First-principles data

[HSE06] c-Si, tin–carbon complex (Sn_Si–C_i), charge -1, spin 1/2, about Cs symmetry, nucleus: Si with 1 C at 1.79 Å, 2 Si at 2.31 Å and 1 Sn at 2.62 Å, 2.67 Å from the atom with the most spin (remark: probably depends on the cell's size): integrated spin magnetization in the atom's Voronoi volume = 0.031 electrons, s-orbital spin population in the atom's PAW sphere = 0.005 electrons, l = 1 component of the spin population in the atom's PAW sphere = 0.003 electrons, d-projected spin magnetization within the atom's PAW sphere = 0.004 electrons
[RPBE-D3//r2SCAN+rVV10] ZnMe2 adsorbed on α-cristobalite SiO2(101) with 2.4 OSiMe3 and 2.4 OH per nm², coverage 0.61 per nm², intact (remark: not checked against measurements; distant slab atoms move, so it may depend on the cell's size; one of several forms of this termination): adsorption energy (negative if bound) = -0.52 eV
[RPBE//rev-vdW-DF2] adsorbed MoO2(CH3)Cl on Mo(110) (remark: the same calculation in rev-vdW-DF2 missed its lab check): ΔE_f (vs. Mo(s), CH4(g), HCl(g), H2O(g), H2(g)) = -1.69 eV
[HSE06 on r2SCAN geometries] low-density amorphous InGaZnO4 (5.24 g/cm³), In atom (bonded to 6 O; 3.76 Å from the defect) at interstitial H (charge -1; as H on metal; nearest metals In at 1.8 Å, In at 1.9 Å, Zn at 2.8 Å, Zn at 3.0 Å and Zn at 3.3 Å) (remark: such values missed their lab check, which had only other elements; a learned potential made the glass; usually not the lowest form at this charge; includes a lasting rearrangement of the glass; the sign means little, as η is near 1): indium-115 quadrupolar coupling C_Q = -127 MHz
[rev-vdW-DF2] loss of one H atom from adsorbed NH2 to the Al/Ni-terminated NiAl(110) surface, leaving NH* and H* (remark: not checked against measurements): ΔE_r (each adsorbed species calculated separately) = -0.17 eV
[HSE06] HfO2 in Pca21, Ru on Hf's site (remark: less sure for a partly filled d or f shell; the host's gap may be too narrow): transition level ε(-1/-2) measured from the VBM = 3.97 eV, transition level ε(-1/-2) measured down from the CBM = 2.10 eV, transition level ε(-2/-4) measured from the VBM = 4.87 eV, transition level ε(-2/-4) measured down from the CBM = 1.20 eV
[r2SCAN+rVV10] Se adatom on free-standing monolayer 2H-MoTe2 (remark: not checked against measurements): formation energy in the neutral charge state (μ_Se from bulk Se) = 0.93 eV
[HSE06] 4H-SiC, manganese substituting for silicon (Mn_Si), 4H polytype, charge -2, spin 5/2, on the hexagonal site of Si, about C3v symmetry, nucleus: C with 4 Si at 1.88 to 1.90 Å, 3.61 Å from the atom with the most spin, mean of 3 alike: isotropic ¹³C hyperfine coupling constant = 0.31 MHz, b(¹³C) (where A∥ = a + 2b) = 0.38 MHz, integrated spin magnetization in the atom's Voronoi volume = 0.005 electrons, l = 1 component of the spin population in the atom's PAW sphere = 0.002 electrons
[PBEsol] Ge-doped rutile TiO2 (1 Ge replacing Ti in 8 formula units), (001) film at 0% biaxial strain, space group C2/m, the ideal rutile cell's axes a ≤ b, single domain at 0 K and fixed strain (remark: the same calculation in r2SCAN+rVV10 missed its lab check; undoped rutile TiO2 comes out much too soft): large-signal out-of-plane permittivity over ±1 MV/cm = 171, out-of-plane induced polarization at 1 MV/cm = 15.06 μC/cm², energy density ∫E dP on charging to 1 MV/cm along the surface normal = 6.91 J/cm³
[r2SCAN-D4//ωB97X-D3(BJ)] the gas-phase dissociation Pt(CO)3(NH3) → Pt(CO)2(NH3) + CO (remark: not checked against measurements): bond cleavage energy at 0 K = 0.95 eV
[CCSD(T)//ωB97X-D3(BJ)] the gas-phase ion-pair formation e⁻ + BH3(NHMe2) → BH2(NHMe2)⁺ + H⁻ + e⁻ (remark: not checked against measurements): thermochemical threshold E_th(0 K) = 8.86 eV
[r2SCAN] Al-substituted Σ27 (1 -4 1)/(-11 -4 5) asymmetric boundary (Ru site, θ = 35.4°) of CsCl-type RuAl, lowest arrangement found, 1.77 antisite atoms per nm² (remark: not checked against measurements): average ΔE_seg per antisite with respect to substitution in bulk RuAl (negative values favor segregation) = -1.11 eV